First-principles data

Within GGA-PBEsol, Na2ZrSeO6 (space group R-3) is found to have an energy of formation of -1.91 eV/atom.
Within r²SCAN, TiWAl6 (space group C2/m) (+0.5% uniaxial strain along [100]) is found to have a longest distance from Ti to its first shell of neighbours of 2.860 Å and a mean transverse strain of -0.092 %.
Within GGA-PBEsol, Cs2 I6 In1 Lu1 (space group I4/mmm) is found to have a volume of 47.3 Å³/atom.
Within r²SCAN, cotunnite HfO2 (space group Pnma) (-3% biaxial strain in the (001) plane) is found to have an energy relative to the unstrained cell of 28.78 meV/atom and a mean in-plane stress, positive in tension of -16.16 GPa.
C₄H₁₀O (space group P1) (at a pressure of 6 GPa) was studied in HSE06+D3(BJ), where its computed band gap equals 8.22 eV.
Within HSE06, Bi2 In1 La1 O6 (space group R3) is found to have a volume of 16.2 Å³/atom.
As2 In6 P1 Sb3 (space group P1) was studied in GGA-PBEsol (remark: doubtful: it relaxed to a cell whose proportions differ from the given one's by over 8%), where its volume equals 30.8 Å³/atom.
NaHg2LaP2 (space group P-3m1) was studied in GGA-PBEsol, where its volume equals 23.0 Å³/atom.
Within SevenNet-l3i5 (machine-learned potential), Ge1 Sc6 Sn1 Te4 (space group C2/m) is found to have a lowest optical phonon at the zone centre (negative if imaginary) of 48.94 cm⁻¹.
Within HSE06+D3, CdI2-type nickel dioxide is found to have a lattice constant a of 2.761 Å, a density of 4.978 g/cm³, a mean distance to the nearest neighbour of 1.846 Å, a shortest distance from O to its first shell of neighbours of 1.846 Å and a longest distance from O to its first shell of neighbours of 1.846 Å.
In1 Mg2 N1 (space group R-3m) was studied in PET-OMat-S (machine-learned potential) (remark: without LO-TO splitting), where its top optical phonon equals 474 cm-1.
Within PET-MAD-S 1.6 (machine-learned potential), In4 K4 Po3 Te1 (space group Cm) is found to have an energy of formation of -0.77 eV/atom.
F3 K3 O3 Te1 (space group R3) was studied in r²SCAN0, where its computed band gap equals 5.80 eV.
Within r²SCAN, bismuth nickelate (space group R3c) is found to have a lattice constant a of 5.433 Å, a lattice constant c of 13.22 Å, a density of 9.306 g/cm³ and a mean distance to the nearest neighbour of 2.020 Å.
Ag1 Zn5 (space group P4/mmm) was studied in PBEsol+D3(BJ), where its density of states within about 0.2 eV of the Fermi level equals 0.272 states/eV per atom.
CrNi6Si (space group P4/mmm) was studied in AM05 (remark: doubtful: it includes the strain energy of another functional's geometry), where its energy of formation equals -0.28 eV/atom.
Ag1 Cl6 Fr1 K1 Lu1 (space group F-43m) was studied in PET-MAD-S 1.6 (machine-learned potential), where its lowest optical phonon at the zone centre (negative if imaginary) equals -38.08 cm⁻¹.
Nb1 Si4 Ti2 V1 (space group Pmmm) was studied in MACE-MPA-0 (machine-learned potential), where its volume equals 14.5 Å³/atom.
Within PET-MAD-S 1.6 (machine-learned potential), Be3 Se3 Te4 Zn4 (space group R3m) is found to have an energy of formation of -0.66 eV/atom.
Within r²SCAN+rVV10, Ba1 Sn5 (space group P6/mmm) (remark: doubtful) is found to have a density of states within about 0.2 eV of the Fermi level of 0.389 states/eV per atom.
LaRuGeSi (space group P21/m) was studied in MACE-MPA-0 (machine-learned potential), where its bulk modulus equals 110 GPa.
Within SevenNet-l3i5 (machine-learned potential), La1 O2 (space group Fm-3m) is found to have a volume of 15.9 Å³/atom.
Within HSE12, Pd2AuAgSn4 (space group P-3m1) (+0.5% uniaxial strain along [0001]) is found to have a volume of 21.3 Å³/atom.
Within r²SCAN, Al1 Cu2 Ga1 Rh2 Ru2 (space group P4mm) is found to have a density of states within about 0.2 eV of the Fermi level of 1.202 states/eV per atom.